DFT results

DFT-HSE06 gives a LaRhNP(100) slab (P4/nmm) (film thickness 7.8 Å) a work function of 3.0 eV.

PBEsol+DMFT predicts that a (100) film of WPt₂Ni (~10 Å thick ({110} of the parent tetragonal lattice), outermost Ni replaced by Co) has a largest lasting moment of a d shell in the paramagnet of 0.761 μB, a largest instantaneous moment of a d shell of 1.609 μB and a mass enhancement of the quasiparticles of 1.481.